- Au3 Ca2 Sr1 (P4/mmm), same cell size and shape as SrCa2Zn3: DFT (r2SCAN) basal-plane ρ_e-ph at 300 K 16.13 uOhm cm, c-axis ρ_e-ph at 300 K 20.52 uOhm cm, electron-phonon coupling strength λ 0.453, conduction-electron mean free path at 300 K 6.771 nm
- Ge1 In1 N2 Ta4 (P-6m2): DFT (r2SCAN) basal-plane ρ_e-ph at 300 K 51.35 uOhm cm, c-axis ρ_e-ph at 300 K 198.3 uOhm cm, electron-phonon coupling strength λ 1.308, conduction-electron mean free path at 300 K 2.119 nm